Simulation summary

With hybrid DFT (HSE06), we obtain for a Mg–Ti defect pair (Mg_{Si}–Ti_{Si}) in 4H-SiC (P6₃mc) (remark: shallow levels aren't counted) a highest stable charge state q_max of 1 e and a most negative stable charge state of -2 e.
Calculations on a vacant B site (Va_{B}) in cristobalite-type BAsO₄ (I4̄) with r²SCAN with HSE06 band edges (remark: further charges may be stable) yield an E_ZPL (electron capture, initial charge 0) of 3.67 eV, a Franck-Condon shift dFC for capture of an electron by a center of charge 0 of 1.65 eV, an average vibrational quantum for electron capture by a centre of charge 0 of 77 meV, a classical electron capture barrier for charge state 0 of 0.63 eV, a photoluminescence peak energy for radiative recombination of a conduction-band electron with the defect in charge state 0 of 2.03 eV and a luminescence band width at 300 K for capture of an electron by the defect with charge 0 of 0.88 eV.